{"compound": "Li3TbBi2S6 (lithium terbium bismuth sulfide)", "space_group": "C2/m, no. 12", "method": "DFT (r2SCAN)", "nearest neighbours (Li–S) [Å]": 2.70, "nearest neighbours (Tb–S) [Å]": 2.76, "nearest neighbours (Bi–S) [Å]": 2.80}
{"compound": "AgCe2O2S2", "space_group": "P-3m1, no. 164", "method": "DFT (r2SCAN)", "nearest neighbours (Ce–O) [Å]": 2.32, "nearest neighbours (Ag–S) [Å]": 2.34}
{"compound": "Y8PSe4S3", "space_group": "R-3m, no. 166", "method": "DFT (r2SCAN)", "nearest neighbours (Y–P) [Å]": 2.72, "nearest neighbours (Y–S) [Å]": 2.74, "nearest neighbours (Y–Se) [Å]": 2.93}
{"compound": "BaUMoO6", "space_group": "C2/c", "method": "r²SCAN+U", "nearest neighbours (Mo–O) [Å]": 1.95, "nearest neighbours (U–O) [Å]": 2.05, "nearest neighbours (Ba–O) [Å]": 2.71}